DFT results

A 2D form of PbBi₂Te₄ was studied in DFT-HSE06, where its ionization potential equals 5.83 eV.
the Zn₂SSe(112̄0) surface [R3m] (5.8 Å thick layer) was studied in PW91, where its ionization potential equals 5.85 eV.